DFT results

dissociation of Al(CH$_{3}$CH(CH$_{2}$)CH$_{3}$)F* into Al(CH$_{3}$CH(CH$_{2}$)CH$_{3}$)* and F* on Al/Co-terminated CoAl(110) by r2SCAN+rVV10//rev-vdW-DF2 (remark: the same calculation in rev-vdW-DF2 missed its lab check; the slab's lower magnetic state isn't used) → activation energy from the adsorbed reactant 0.51 eV
MoCl$_{5}$* → MoCl$_{4}$* + Cl* on Mo(110) precovered with 7.1 CH$_{3}$/nm², A = 1.12 nm² by optB88-vdW//rev-vdW-DF2 (remark: the same calculation in rev-vdW-DF2 missed its lab check on clean surfaces' barriers; the layer rearranges into a higher form than its reference, and a lower one may exist) → activation energy from the adsorbed reactant 0.47 eV, E$_{a}$,app (from the gas-phase reactant) -1.51 eV
cyclo[C(CH$_{2}$CH$_{3}$)(O)CHCCHCHCH](ads) → CH$_{3}$CH$_{2}$C(O)CHCCHCHCH(ads) on Ru(0001) by rev-vdW-DF2 (remark: this method missed its lab check) → activation energy from the adsorbed reactant 0.84 eV
the reaction IrO2* → IrO* + O* on Ir(111) by optB88-vdW//rev-vdW-DF2 (remark: the same calculation in rev-vdW-DF2 missed its lab check) → activation energy from the adsorbed reactant 0.65 eV